According to PBEsol, Ti2TaNbO8 [Pm] has an average bond length from Nb to its 6 closest atoms of 2.036 Å and an average bond length from Ta to its 6 closest atoms of 2.012 Å.

According to r2SCAN, ordered In$_{0.5}$Al$_{0.5}$P [#8] has a unit-cell edge length a of 13.32 Å, a length of lattice vector b of 4.014 Å, a lattice parameter c of 11.37 Å and an interaxial angle β in the conventional cell of 115.3 deg.

At the PBE level, a NbW$_2$Mo$_3$(010) slab [#38] (4.5 Å film) shows a density of states within about 0.2 eV of the Fermi energy of 1.183 states/eV per atom.

According to LDA (VWN), ordered Mg$_{0.5}$Cd$_{0.5}$Te [#160] (under +0.75% of biaxial strain in the (0001) plane ({111} on the underlying cubic axes)) has a calculated widest band gap in the vicinity of the Fermi level of 1.111 eV and a calculated E$_{gap}$ (HOMO-LUMO) of 1.111 eV.

At the r²SCAN+D3(BJ)-ATM level, substitutional Hf on the Pa site in protactinium pentachloride (PaCl$_5$) [#15] (25% Hf) shows a total spin magnetic moment of the cell of 1 Bohr magnetons and a maximum local spin moment of 0.403 Bohr magnetons.

At the LDA level, a neutral vacancy on the Ge sublattice in GeSb$_2$Se$_4$ [#166] (28-atom cell) (remark: doubtful) shows a density of states within about 0.4 eV of the Fermi energy of 0.362 states/eV per atom.

At the PBE level, MnP-type ZrTe [Pnma] shows a density of states within about 0.2 eV of the Fermi energy of 0.393 states/eV per atom.

At the PBEsol level, Lu$_4$Pt$_2$CoNiSb$_4$ [#160] shows a calculated E$_{gap}$ of 0.00 eV.

According to PBEsol, Pb$_4$Ga$_2$NbVO$_{12}$ [#139] has a mean atomic volume of 12.0 A^3/atom.

At the r²SCAN+rVV10 level, AlGaPAs [#160] shows a highest zone-center phonon frequency of the computed cell of 455.2 cm^-1.

According to PBE, an AgCuAl$_2$(11$\bar{2}$0) slab [#160] (8.6 Å film) has a mean NN distance of 2.583 Å, a distance between the top and bottom atomic planes of the slab of 7.195 Å and a shortest nearest-neighbor distance of 2.421 Å.

According to BLYP, a freestanding sheet of MoSSe [#12] (1 layer) has an effective mass of electrons of 0.54 m₀.

According to r2SCAN, Y3InO6 [Pc] has a mixing enthalpy with respect to Pbcn In$_2$O$_3$ and Pbcn Y$_2$O$_3$ of 9.949 meV per atom.

At the HSE06@PBE level, Cd$_2$ZnS$_2$Se [#119] shows a calculated widest band gap in the vicinity of the Fermi level of 2.002 eV and a calculated E$_{gap}$ (HOMO-LUMO) of 2.002 eV.

According to PBE, MnAuIn$_4$ [#97] has a density of states within about 0.4 eV of the Fermi energy of 0.600 states/eV per atom, a spin polarisation near the Fermi level of -29.75 % and a maximum local spin moment of 3.451 Bohr magnetons.

According to MACE-MPA-0 (machine-learned potential), a neutral vacancy on the Te sublattice (site 3 of 5) in a sheet of Bi$_2$Sb$_2$SeTe$_5$ (20-atom cell, from the pure elements) has a formation energy of 1.48 eV.

According to PBE, Au3InGa2Sb2 [Pmm2] has a D$_{calc}$ of 9.122 g/cm3, a mean NN distance of 2.654 Å, a unit-cell edge length a of 4.696 Å, a length of lattice vector b of 8.365 Å, a lattice parameter c of 5.045 Å and an average bond length from In to its 4 closest atoms of 2.837 Å.

According to r2SCAN, a neutral vacancy on the Cl sublattice in BaHfCCl [#160] (28-atom cell, from the pure elements) (remark: doubtful: it includes the strain energy of another functional's geometry) has a formation energy of 4.34 eV.

Experimentally, bulk FeB (Pnma) has a band gap of 0 eV (a metal, no gap). According to PBE, the (010) surface of β-FeB [Pnma] (7.4 Å film) has a calculated E$_{gap}$ of 0.00 eV.

According to PBE, a CsCl-type HfCo(110) slab (11.0 Å film) (remark: not the ground state) has a density of states within about 0.2 eV of the Fermi energy of 0.602 states/eV per atom, a spin polarisation near the Fermi level of 29.79 % and a maximum local spin moment of 0.995 Bohr magnetons.

At the PBE level, GeC$_3$ [#115] (remark: doubtful: the cell and its end members may not have kept one structure) shows a mixing energy relative to Ge and C in the Fd$\bar{3}$m structure of 847.0 meV per atom.

According to PBE, the (10$\bar{1}$0) surface plane of tungsten mononitride (WN) [#186] (10.0 Å film) has a density of states within about 0.4 eV of the Fermi energy of 0.602 states/eV per atom.

At the r2SCAN level, an AlBN$_2$(11$\bar{2}$0) slab [#156] (7.1 Å film) shows a conduction band minimum below the vacuum level of 2.23 eV.

According to LDA, Si substituting for Al in GaAlAs2 [Pmn21] (1 in 8) has a calculated widest band gap in the vicinity of the Fermi level of 0.496 eV and a calculated E$_{gap}$ (HOMO-LUMO) of 0.000 eV.